TlSb₂ in P6/mmm, hexagonal
functional: r2SCAN
unit cell dimension a: 5.526 Å
unit-cell parameter c: 3.290 Å
ρ_calc: 8.547 g/cc
average nearest-neighbour interatomic distance: 3.224 Å
mean Tl–neighbor distance (14 nearest neighbors): 3.547 Å

Ir₃Cr in Pm3̄m, cubic
functional: PBEsol
unit cell dimension a: 3.779 Å
ρ_calc: 19.35 g/cc
average nearest-neighbour interatomic distance: 2.672 Å
mean Cr–neighbor distance (12 nearest neighbors): 2.672 Å
measured: a = 3.801 Å (α', ordered Cu3Au type)

SnPbTe₂ in R3m, rhombohedral
functional: HSE06
unit cell dimension a: 4.446 Å
unit-cell parameter c: 24.45 Å
ρ_calc: 6.917 g/cc
average nearest-neighbour interatomic distance: 3.064 Å
mean Te–neighbor distance (6 nearest neighbors): 3.292 Å

wurtzite zinc sulfide
functional: HSE06
unit cell dimension a: 3.834 Å
unit-cell parameter c: 6.279 Å
ρ_calc: 4.049 g/cc
average nearest-neighbour interatomic distance: 2.349 Å
mean Zn–neighbor distance (4 nearest neighbors): 2.350 Å
measured: a = 3.814, c = 6.258 Å (hexagonal), density 4.09 g/cm³ (wurtzite 2H, X-ray density)